Compound  Space group  Case  Theory  Result
InSiTe3  P-31m  Lu substituting for In, 1 in 6  SCAN+rVV10  computed width of the largest electronic gap close to EF 0.495 eV; computed occupied-unoccupied gap 0.495 eV
B3PAsSb  Cm  neutral antimony-site vacancy, calculated in a cell of 36 atoms  HSE06  computed width of the largest electronic gap close to EF 0.262 eV; computed occupied-unoccupied gap 0.262 eV; total magnetic moment per cell 1 μB; maximum local spin moment 0.295 μB
iridium aluminum fluoride IrAlF6  R-3  rhodium incorporated on the iridium sublattice, 1/4 substitution  HISS  computed width of the largest electronic gap close to EF 4.708 eV; computed occupied-unoccupied gap 4.708 eV
potassium actinium lanthanum sulfide K2AcLaS4  P2/m  -  DD-r2SCANH  computed width of the largest electronic gap close to EF 4.463 eV; computed occupied-unoccupied gap 4.463 eV